Calculated properties

| crystal | symmetry | functional | formation energy from the elements [eV per atom] |
|---|---|---|---|
| Ti₄MoB₂HTe | I4/mcm | GGA-PBEsol | -0.73 |
| Nb11VSi11B | Imm2 | r2SCAN meta-GGA | -0.59 |
| Na₂CdSiO₄ | Pc | r2SCAN meta-GGA | -2.23 |
| Ba₂Ti₃TaAs₄O₂ | Pmma | r2SCAN meta-GGA | -1.69 |
| SrCa₂N₂ | Ibca | r2SCAN+U | -0.84 |
| LiMoSe₂ | P-1 | r2SCAN+rVV10 | -0.88 |
| Ta4FeRu2 | I4/mmm | r2SCAN meta-GGA | -0.14 |
| Mn9Al | P21 | r2SCAN meta-GGA | -0.06 |